Calculated properties

We ran r²SCAN on a (211)-oriented surface of iron silicide (Fe5Si3) in Im-3m (terminated by a half layer of Fe2Si2, with Fe3Si beneath) and found that its work function Φ is 4.71 eV.